Simulation summary

Formula & Symmetry & Functional & Lowest zone-center optical phonon frequency (negative if imaginary) [1/cm] \\
\hline
Fe₇Ni₃ & C2/m & PBEsol & 100.8 \\
CaAl₂P₂ & P6₃/mmc & PBEsol & 62.18 \\